Calculations on SnGe$_{3}$Si$_{2}$N$_{8}$ (Pm) (+2.4% uniaxial strain along [100], other dimensions held) with MACE-MPA-0 (machine-learned potential) yield an energy relative to the unstrained cell of 5.147 meV/atom and a uniaxial stress, positive in tension of 5.366 GPa. Calculations on GaInB$_{2}$N$_{4}$ (P3m1) with PET-OMAD-S (machine-learned potential) (remark: doubtful: the cell is unstable against strain in DFT) yield an elastic constant C44 of 90.42 GPa, a Poisson's ratio (Hill average) of 0.344, a longitudinal speed of sound in a polycrystal of 7.255 km/s, a transverse speed of sound in a polycrystal of 3.537 km/s and an elastic Debye temperature of 559.2 K.